Task: estimate the r2SCAN+rVV10 result for Rh(001) on a CuAlO2(01−12) (delafossite type) substrate (remark: this method failed a lab check: a work of adhesion's change between two substrates).
Answer: work of interfacial separation per unit area 1.66 J m⁻², work of adhesion (limited to the metal's work of cohesion) 1.66 J m⁻² and Young contact angle θY 117 °

Q: What does r2SCAN+rVV10 give for R-3c GaBO3(10-14) on Pmmm KAuO2(011)?
A: The interface separation energy is 0.59 J m⁻², the shortest interatomic distance across the interface is 2.01 Å and the interface dipole is 1.23 eV.